Calculated properties

| compound | space group | case | method | remark | ⁶⁹Ga A-tensor eigenvalue of least magnitude [MHz] | ⁶⁹Ga principal hyperfine coupling constant (second largest in magnitude) [MHz] | ⁶⁹Ga A-tensor eigenvalue of largest magnitude [MHz] |
|---|---|---|---|---|---|---|---|
| hexagonal gallium nitride | - | calcium–arsenic complex (Ca_Ga–As_N), charge +2, spin 1/2, about C1 symmetry, nucleus: Ga with 3 N at 1.90 to 1.94 Å and 1 As at 2.38 Å, 2.38 Å from the atom with the most spin | DFT-HSE06 | the isotropic part lacks core polarization | -25.4 | -25.7 | 27.1 |
| β-gallium oxide | #12 | Tc on the Ga site, charge +1, spin 3/2, on the Ga site with 6 O at a mean 2.00 Å, about Cs symmetry, nucleus: Ga with 4 O at 1.82 to 1.89 Å, 3.36 Å from the atom with the most spin | DFT-HSE06 | the isotropic part lacks core polarization | 11.3 | 11.3 | 14.5 |
| 3C-gallium phosphide | - | silicon–oxygen complex (Si_Ga–O_P), charge +1, spin 1/2, about Cs symmetry, nucleus: Ga with 4 P at 2.36 to 2.39 Å, 3.82 Å from the atom with the most spin, mean of 2 alike | DFT-HSE06 | this charge is never the stable one; the isotropic part lacks core polarization | 51.1 | 51.9 | 57.7 |